Calculated properties

At the r2SCAN meta-GGA level, NiAgS₄ [P2/c, #13] shows a volume of 18.8 Å³/atom.

At the r2SCAN+rVV10 level, K₆TeCl₄ [Cmcm, #63] shows a formation energy of -1.96 eV/atom.

According to r2SCAN+rVV10, La₂SbO [P4/nmm, #129] has an electrons per atom (filled shells, La 5d) of 1.8, a band centre from the Fermi level (filled shells, La 5d) of -3.20 eV, an electrons per atom (filled shells, La 4f) of 0.2, a band centre from the Fermi level (filled shells, La 4f) of -3.26 eV, an electrons per atom (filled shells, Sb 5s) of 1.5 and a band centre from the Fermi level (filled shells, Sb 5s) of -9.47 eV.

According to r2SCAN meta-GGA, OsNdSi₃ [I4mm, #107] has a reflectance (450 nm) of 56 %, a reflectance (550 nm) of 54 %, a reflectance (633 nm) of 52 % and a reflectance (650 nm) of 54 %.

According to r2SCAN meta-GGA, YPd2Au5 [Pbam] has a resistivity times mean free path along worst axis of 31.7 ×10⁻¹⁶ Ω m².

At the r2SCAN+rVV10 level, Zr₂Br₃Cl [Pmn2₁, #31] shows a formation energy of -1.62 eV/atom.

At the r2SCAN shifted to the HSE06 gap level, SnHgF₆ [R3̄, #148] shows a refractive index at 589 nm (across c) of 1.55 and a refractive index at 589 nm (along c) of 1.56.

According to r2SCAN+rVV10, C₁₀H₁₂F₆O₆ [P2₁, #4] has an energy above hull of 236 meV/atom, a cohesive energy of 4.60 eV/atom and a density of 1.88 g/cm³.

At the r2SCAN with spin–orbit coupling level, Ni₂CoMg₃ [Fd3̄m, #227] shows an orbital moments (spins along a, Co) of 0.090 μB and an orbital moments (spins along a, Ni) of 0.032 μB.

At the r2SCAN meta-GGA level, In₆ZrY [P4/mmm, #123] shows a permittivity at 633 nm (ε1) of -5.7 and a permittivity at 633 nm (ε2) of 28.

At the r2SCAN meta-GGA level, Sn₂VZr₈ [Immm, #71] shows an elastic constant (C11) of 193 GPa, an elastic constant (C12) of 70.5 GPa, an elastic constant (C13) of 62.5 GPa, an elastic constant (C22) of 134 GPa, an elastic constant (C23) of 69.6 GPa and an elastic constant (C33) of 153 GPa.

At the r2SCAN meta-GGA level, InNbTe₂O₈ [Pca2₁, #29] shows a shear modulus of 41.1 GPa, a Young's modulus of 105 GPa, a Poisson ratio of 0.27, a density of 6.10 g/cm³, a hydrostatic bulk modulus of 74.7 GPa and a universal anisotropy index of 0.81.

At the r2SCAN shifted to the HSE06 gap level, RhLuSr₃O₆ [R3̄c, #167] shows a refractive index at long wavelengths of 2.04, an electronic permittivity of 4.16, a refractive index at 589 nm of 2.09, a birefringence at long wavelengths of 0.118, a birefringence at 589 nm of 0.132 and a Abbe number of 31.

At the r2SCAN meta-GGA level, monoclinic BiBaO₃ [C2/m, #12] shows a calculated least direct gap of 1.27 eV and a calculated band gap with spin-orbit coupling of 0.22 eV.

According to r2SCAN meta-GGA, Ca4Rh7P6 [Im-3m] has a volume of 15.8 Å³/atom.

At the r2SCAN meta-GGA level, Ca2Ni2RhGe2 [Pmma] shows an electrons per atom (filled shells, Ge 4p) of 3.5 and a band centre from the Fermi level (filled shells, Ge 4p) of -3.14 eV.